Computed values

With rev-vdW-DF2, we obtain for bond cleavage in adsorbed AlH3(N(CH3)3) yielding the adsorbates AlH3 and N(CH3)3 on aluminum-terminated NiAl(100) a transition-state Al–N bond length for the bond being broken of 3.63 Å, an imaginary frequency of the transition state (magnitude, rigid slab) of 42 1/cm, a q_Bader(ads) at the TS of -1.48 e and a ΔE_ZPE‡ for the forward reaction of -0.12 eV.